Computed values

formula, space group, lab value, method, remark, result
HfI6Rb2, P4/mnc, -, r2SCAN+rVV10, -, highest hole effective mass in any crystal direction 1.69 m_e; vertical energy spacing from the valence band edge to the next band below 0.00 eV; minimum energy separation to the next conduction band for states near the CBM 0.00 eV; minimum VB1–VB2 splitting over states near the VBM 0.00 eV; energy separation between the CBM and the opposite-spin conduction band edge 0.00 eV; absolute VBM offset between spin channels 0.00 eV
Ag3CsSe2, C2/m, -, r2SCAN+rVV10, -, highest hole effective mass in any crystal direction 5.91 m_e; vertical energy spacing from the valence band edge to the next band below 0.16 eV; minimum energy separation to the next conduction band for states near the CBM 1.15 eV; minimum VB1–VB2 splitting over states near the VBM 0.01 eV
ordered InI0.5Br0.5, P4/mmm, -, r2SCAN+rVV10, -, highest hole effective mass in any crystal direction 0.38 m_e; vertical energy spacing from the valence band edge to the next band below 1.44 eV; minimum energy separation to the next conduction band for states near the CBM 0.05 eV; minimum VB1–VB2 splitting over states near the VBM 0.97 eV; average effective mass of the heavier carrier 0.38 m_e
GaO4ScZn, R3m, -, "a calculation of effective masses (r2SCAN on HSE06's structure, without spin-orbit coupling)", or more, highest hole effective mass in any crystal direction 50 m_e
ScTeCl, Cmcm, -, DFT-r2SCAN, -, highest hole effective mass in any crystal direction 4.19 m_e; vertical energy spacing from the valence band edge to the next band below 1.10 eV; minimum energy separation to the next conduction band for states near the CBM 0.04 eV; minimum VB1–VB2 splitting over states near the VBM 1.00 eV; ⟨mh*⟩ parallel to the layers (r²SCAN) 0.25 m_e
AgBiBr6Rb2, Fm-3m, -, r2SCAN+rVV10, -, highest hole effective mass in any crystal direction 0.39 m_e; vertical energy spacing from the valence band edge to the next band below 0.71 eV; minimum energy separation to the next conduction band for states near the CBM 2.10 eV; minimum VB1–VB2 splitting over states near the VBM 0.61 eV; maximum electron or hole effective mass over all directions 0.39 m_e; larger of the electron and hole density-of-states effective masses 1.04 m_e
In7Zr2Se6Cl9, P-6, -, "a calculation of effective masses (r2SCAN on HSE06+D3's structure, without spin-orbit coupling)", or more, highest hole effective mass in any crystal direction 50 m_e
AsI2LaMg, P3m1, -, r2SCAN+rVV10, -, highest hole effective mass in any crystal direction 2.46 m_e; vertical energy spacing from the valence band edge to the next band below 0.23 eV; minimum energy separation to the next conduction band for states near the CBM 0.99 eV; minimum VB1–VB2 splitting over states near the VBM 0.10 eV; energy separation between the CBM and the opposite-spin conduction band edge 0.00 eV; absolute VBM offset between spin channels 0.00 eV
BiInO3, Pnma, -, DFT-r2SCAN, -, highest hole effective mass in any crystal direction 4.58 m_e; vertical energy spacing from the valence band edge to the next band below 0.35 eV; minimum energy separation to the next conduction band for states near the CBM 0.67 eV; minimum VB1–VB2 splitting over states near the VBM 0.00 eV; energy separation between the CBM and the opposite-spin conduction band edge 0.00 eV; absolute VBM offset between spin channels 0.00 eV
NaS2Sb, R-3m, -, DFT-r2SCAN, -, highest hole effective mass in any crystal direction 2.07 m_e; hole density-of-states effective mass 6.18 m_e; vertical energy spacing from the valence band edge to the next band below 1.52 eV; minimum VB1–VB2 splitting over states near the VBM 1.32 eV
Br6HfLi2, C2/m, -, r2SCAN+rVV10, -, highest hole effective mass in any crystal direction 8.02 m_e; vertical energy spacing from the valence band edge to the next band below 0.31 eV; minimum energy separation to the next conduction band for states near the CBM 0.11 eV; minimum VB1–VB2 splitting over states near the VBM 0.21 eV; energy separation between the CBM and the opposite-spin conduction band edge 0.00 eV; absolute VBM offset between spin channels 0.00 eV
CaLa2S4, I-42d, -, DFT-r2SCAN, -, highest hole effective mass in any crystal direction 1.06 m_e; vertical energy spacing from the valence band edge to the next band below 0.00 eV; minimum energy separation to the next conduction band for states near the CBM 0.03 eV; minimum VB1–VB2 splitting over states near the VBM 0.00 eV
cubic antiperovskite NSbSr3, -, -, r2SCAN+rVV10, -, highest hole effective mass in any crystal direction 0.45 m_e; vertical energy spacing from the valence band edge to the next band below 0.00 eV; minimum energy separation to the next conduction band for states near the CBM 0.00 eV; minimum VB1–VB2 splitting over states near the VBM 0.00 eV; limited electron density-of-states effective mass 0.50 m_e
BaMg2N2, P-3m1, -, DFT-r2SCAN, -, highest hole effective mass in any crystal direction 1.44 m_e; vertical energy spacing from the valence band edge to the next band below 0.12 eV; minimum vertical separation between the two lowest conduction bands near the CBM 3.42 eV; minimum VB1–VB2 splitting over states near the VBM 0.03 eV; energy separation between the CBM and the opposite-spin conduction band edge 0.00 eV; absolute VBM offset between spin channels 0.00 eV
alpha-BrHfN, -, -, "a calculation of effective masses (r2SCAN on HSE06+D3's structure, without spin-orbit coupling)", -, highest hole effective mass in any crystal direction 35.22 m_e; vertical energy spacing from the valence band edge to the next band below 0.64 eV; minimum energy separation to the next conduction band for states near the CBM 1.01 eV; minimum VB1–VB2 splitting over states near the VBM 0.60 eV
wurtzite-stannite CdCu2GeS4, -, -, DFT-r2SCAN, -, highest hole effective mass in any crystal direction 1.90 m_e; vertical energy spacing from the valence band edge to the next band below 0.08 eV; minimum energy separation to the next conduction band for states near the CBM 0.61 eV; minimum VB1–VB2 splitting over states near the VBM 0.00 eV; maximum electron or hole effective mass over all directions 1.90 m_e
BeP2Se6Zn, R3, -, r2SCAN+rVV10, or more, highest hole effective mass in any crystal direction 50 m_e
RbTlBi2S4, R-3m, -, DFT-r2SCAN, -, highest hole effective mass in any crystal direction 16.92 m_e; vertical energy spacing from the valence band edge to the next band below 1.31 eV; minimum energy separation to the next conduction band for states near the CBM 0.33 eV; minimum VB1–VB2 splitting over states near the VBM 0.77 eV; energy separation between the CBM and the opposite-spin conduction band edge 0.00 eV; absolute VBM offset between spin channels 0.00 eV
Hg3Te2Cl2, I213, -, r2SCAN+rVV10, -, highest hole effective mass in any crystal direction 2.24 m_e; vertical energy spacing from the valence band edge to the next band below 0.11 eV; minimum energy separation to the next conduction band for states near the CBM 0.00 eV; minimum VB1–VB2 splitting over states near the VBM 0.01 eV; maximum electron or hole effective mass over all directions 2.24 m_e; larger of the electron and hole density-of-states effective masses 8.93 m_e
Ba4Bi2O, I4mm, -, r2SCAN+rVV10, -, highest hole effective mass in any crystal direction 2.98 m_e; vertical energy spacing from the valence band edge to the next band below 0.00 eV; minimum energy separation to the next conduction band for states near the CBM 0.28 eV; minimum VB1–VB2 splitting over states near the VBM 0.00 eV; average effective mass of the heavier carrier 0.32 m_e
Te3Th, P21/m, -, r2SCAN+rVV10, -, highest hole effective mass in any crystal direction 1.83 m_e; vertical energy spacing from the valence band edge to the next band below 0.11 eV; minimum energy separation to the next conduction band for states near the CBM 0.19 eV; minimum VB1–VB2 splitting over states near the VBM 0.00 eV; average effective mass of the heavier carrier 1.18 m_e
BaCa2H6, P-62m, -, DFT-r2SCAN, -, highest hole effective mass in any crystal direction 5.56 m_e; hole density-of-states effective mass 5.52 m_e; vertical energy spacing from the valence band edge to the next band below 0.17 eV; minimum VB1–VB2 splitting over states near the VBM 0.00 eV; ratio of the larger to the smaller of the average electron and hole effective masses 2.27; average effective mass of the heavier carrier 2.06 m_e
AsIn3Se3, Cm, -, r2SCAN+rVV10, -, highest hole effective mass in any crystal direction 3.17 m_e; vertical energy spacing from the valence band edge to the next band below 0.52 eV; minimum energy separation to the next conduction band for states near the CBM 1.32 eV; minimum VB1–VB2 splitting over states near the VBM 0.22 eV
AsCdNa, Pnma, -, r2SCAN+rVV10, -, highest hole effective mass in any crystal direction 0.84 m_e; vertical energy spacing from the valence band edge to the next band below 0.00 eV; minimum energy separation to the next conduction band for states near the CBM 0.53 eV; minimum VB1–VB2 splitting over states near the VBM 0.00 eV; average effective mass of the heavier carrier 0.63 m_e
ordered Ta0.5Nb0.5SeCl, Pmn21, -, DFT-r2SCAN, -, highest hole effective mass in any crystal direction 2.00 m_e; vertical energy spacing from the valence band edge to the next band below 0.83 eV; minimum energy separation to the next conduction band for states near the CBM 0.00 eV; minimum VB1–VB2 splitting over states near the VBM 0.21 eV; ⟨mh*⟩ parallel to the layers (r²SCAN) 0.54 m_e
cubic perovskite Cl3MnTl, -, -, r2SCAN+rVV10, -, highest hole effective mass in any crystal direction 2.56 m_e; vertical energy spacing from the valence band edge to the next band below 0.00 eV; minimum energy separation to the next conduction band for states near the CBM 0.14 eV; minimum VB1–VB2 splitting over states near the VBM 0.00 eV
As2GeZn, Pna21, "As2GeZn (chalcopyrite, I-42d): hole mass 0.4 m_e", r2SCAN+rVV10, -, highest hole effective mass in any crystal direction 0.81 m_e; vertical energy spacing from the valence band edge to the next band below 0.06 eV; minimum energy separation to the next conduction band for states near the CBM 0.07 eV; minimum VB1–VB2 splitting over states near the VBM 0.00 eV
Br2NbS2, C2/m, -, r2SCAN+rVV10, -, highest hole effective mass in any crystal direction 10.1 m_e; vertical energy spacing from the valence band edge to the next band below 1.07 eV; minimum energy separation to the next conduction band for states near the CBM 0.48 eV; minimum VB1–VB2 splitting over states near the VBM 0.73 eV; lightest in-plane electron effective mass 0.79 m_e; intralayer anisotropy factor of me* (largest/smallest) 1.7
Lu2MgSe4, Fd-3m, -, r2SCAN+rVV10, -, highest hole effective mass in any crystal direction 0.89 m_e; vertical energy spacing from the valence band edge to the next band below 0.00 eV; minimum energy separation to the next conduction band for states near the CBM 0.51 eV; minimum VB1–VB2 splitting over states near the VBM 0.00 eV
Te2O5, P21, -, DFT-r2SCAN, -, highest hole effective mass in any crystal direction 8.71 m_e; smallest direct gap between the top two valence bands near the band edge 0.53 eV; minimum energy separation to the next conduction band for states near the CBM 2.07 eV
Al2InP3, Imm2, -, r2SCAN+rVV10, -, highest hole effective mass in any crystal direction 5.23 m_e; vertical energy spacing from the valence band edge to the next band below 0.11 eV; minimum energy separation to the next conduction band for states near the CBM 0.55 eV; minimum VB1–VB2 splitting over states near the VBM 0.02 eV
tetragonal AgCl2Cs, -, -, DFT-r2SCAN, or more, highest hole effective mass in any crystal direction 50 m_e